Calculated properties

Calculations on BaNbAs (No. 129) with r²SCAN+rVV10 yield a spectral reflectance R(λ) at 450 nm of 42 %, a spectral reflectance R(λ) at 550 nm of 37 %, a spectral reflectance R(λ) at 633 nm of 35 % and a spectral reflectance R(λ) at 650 nm of 35 %.

With DFT (r2SCAN), we obtain for Zr6Zn5Sn (No. 71) a volume-specific absorption cross-section σ_abs/V of a small sphere in H₂O (400–700 nm) of 15 μm²/μm³ and a volume-specific absorption cross-section σ_abs/V of a small sphere in H₂O (700–1350 nm) of 6.0 μm²/μm³.